Computed values

Calculations on Ag3InSn2 (space group Cmcm) with DFT (PBEsol) (remark: without LO-TO splitting) yield a highest phonon wavenumber at q = 0 (without LO–TO splitting) of 185 1/cm.

Calculations on Mg2Ti4CN (space group P-3m1, no. 164) with PET-MAD-S 1.6 (machine-learned potential) (remark: without LO-TO splitting) yield a highest phonon wavenumber at q = 0 (without LO–TO splitting) of 637 1/cm.

With DFT (PBEsol), we obtain for Hf3Zr2C5 (space group I4/mmm, no. 139) (remark: without LO-TO splitting) a highest phonon wavenumber at q = 0 (without LO–TO splitting) of 604 1/cm.

With DFT (PBEsol), we obtain for Mn3Ga2Al (space group Cmmm, no. 65) (remark: without LO-TO splitting) a highest phonon wavenumber at q = 0 (without LO–TO splitting) of 338 1/cm.

With MACE-MPA-0 (machine-learned potential), we obtain for Rb2MnHgCl6 (space group R-3, no. 148) (remark: not the ground state; without LO-TO splitting) a highest phonon wavenumber at q = 0 (without LO–TO splitting) of 252 1/cm.

Calculations on AgZnTe2 (space group I-42d, no. 122) with PET-OMat-S (machine-learned potential) (remark: without LO-TO splitting) yield a highest phonon wavenumber at q = 0 (without LO–TO splitting) of 165 1/cm.

Calculations on RbBa2TaO5 (space group Immm) with MACE-MPA-0 (machine-learned potential) (remark: without LO-TO splitting) yield a highest phonon wavenumber at q = 0 (without LO–TO splitting) of 625 1/cm.

With MACE-MPA-0 (machine-learned potential), we obtain for LaScRhSi2 (space group I-4m2, no. 119) (remark: without LO-TO splitting) a highest phonon wavenumber at q = 0 (without LO–TO splitting) of 342 1/cm.

Calculations on VMo2 (space group Cmcm, no. 63) with PET-MAD-S 1.6 (machine-learned potential) (remark: without LO-TO splitting) yield a highest phonon wavenumber at q = 0 (without LO–TO splitting) of 261 1/cm.

With DFT (PBEsol), we obtain for Ti2SnO6 (space group P-31m, no. 162) (remark: without LO-TO splitting) a highest phonon wavenumber at q = 0 (without LO–TO splitting) of 722 1/cm.

Calculations on Sc2HfIr2 (space group P-3m1, no. 164) with PET-OMAD-S (machine-learned potential) (remark: without LO-TO splitting) yield a highest phonon wavenumber at q = 0 (without LO–TO splitting) of 252 1/cm.

Calculations on Bi5Se8 (space group F-43m, no. 216) with DFT-LDA (remark: without LO-TO splitting) yield a highest phonon wavenumber at q = 0 (without LO–TO splitting) of 171 1/cm.

With MACE-MPA-0 (machine-learned potential), we obtain for MnFePtNi3 (space group P4mm) (remark: without LO-TO splitting) a highest phonon wavenumber at q = 0 (without LO–TO splitting) of 245 1/cm.

With DFT (PBEsol), we obtain for HfRhCuAl (space group F-43m, no. 216) (remark: without LO-TO splitting) a highest phonon wavenumber at q = 0 (without LO–TO splitting) of 260 1/cm.

Calculations on Cu2In2Sb (space group C2/m, no. 12) with DFT (PBEsol) (remark: without LO-TO splitting) yield a highest phonon wavenumber at q = 0 (without LO–TO splitting) of 214 1/cm.

Calculations on Ta3V3Rh2 (space group R32) with MACE-MPA-0 (machine-learned potential) (remark: without LO-TO splitting) yield a highest phonon wavenumber at q = 0 (without LO–TO splitting) of 247 1/cm.

With PET-OMAD-S (machine-learned potential), we obtain for SnGe4C (space group Cm, no. 8) (remark: without LO-TO splitting) a highest phonon wavenumber at q = 0 (without LO–TO splitting) of 594 1/cm.

Calculations on Sr2CaMg3 (space group P4/mmm, no. 123) with MACE-MPA-0 (machine-learned potential) (remark: without LO-TO splitting) yield a highest phonon wavenumber at q = 0 (without LO–TO splitting) of 177 1/cm.

With MACE-MPA-0 (machine-learned potential), we obtain for Ti4Mo (space group P2_1/m, no. 11) (remark: without LO-TO splitting) a highest phonon wavenumber at q = 0 (without LO–TO splitting) of 238 1/cm.

With DFT (PBEsol), we obtain for TaRu2In (space group P4/mmm, no. 123) (remark: without LO-TO splitting) a highest phonon wavenumber at q = 0 (without LO–TO splitting) of 226 1/cm.

With PET-MAD-S 1.6+D3(BJ) (machine-learned potential), we obtain for RaSnF6 (space group R-3) (remark: without LO-TO splitting) a highest phonon wavenumber at q = 0 (without LO–TO splitting) of 508 1/cm.

Calculations on WPtNi (space group I4mm, no. 107) with MACE-MPA-0 (machine-learned potential) (remark: without LO-TO splitting) yield a highest phonon wavenumber at q = 0 (without LO–TO splitting) of 214 1/cm.

With PET-MAD-S 1.6 (machine-learned potential), we obtain for LaRhSn3 (space group I4mm, no. 107) (remark: without LO-TO splitting) a highest phonon wavenumber at q = 0 (without LO–TO splitting) of 228 1/cm.

With DFT (PBEsol), we obtain for TaNbNi (space group Fddd, no. 70) (remark: without LO-TO splitting) a highest phonon wavenumber at q = 0 (without LO–TO splitting) of 322 1/cm.